Computed values

- reaction HI* → H* + I* on Rh(111) precovered with 2.5 Me-amd per nm², 1.57 nm² cell, Me-amd: N,N'-dimethylacetamidinate: RPBE//rev-vdW-DF2 (remark: the saddle is mainly another motion than the bond's breaking; the reactant is unbound in this method, so this means little) activation barrier from the adsorbed reactant 0.09 eV
- formation of C* and O* from CO* on Ir(111) already covered by 3.9 CO per nm², 1.03 nm² cell: RPBE//rev-vdW-DF2 activation barrier from the adsorbed reactant 3.49 eV, reverse activation barrier from the separately adsorbed products 1.90 eV, energy of the transition state relative to the gas-phase reactant 2.07 eV, energy of the transition state less that on the clean surface, both relative to the gas 0.38 eV
- the reaction Ru(dmbd)(CO)3* → Ru(dmbd)(CO)2* + CO* on Ru(0001) precovered with 3.8 CO per nm², 1.59 nm² cell, dmbd: 2,3-dimethylbutadiene: r2SCAN+rVV10//rev-vdW-DF2 (remark: the same calculation in rev-vdW-DF2 missed its lab check on clean surfaces' barriers; a ligand is bound by another atom than usual; an adsorbed state may be short-lived) activation barrier from the adsorbed reactant 0.38 eV
- surface reaction H2(ad) → 2 H(ad) on Mo(110) with coadsorbed PF3 (3.6 nm⁻²), 1.12 nm² cell: RPBE//rev-vdW-DF2 (remark: it may split as it lands) activation barrier from the adsorbed reactant 0.45 eV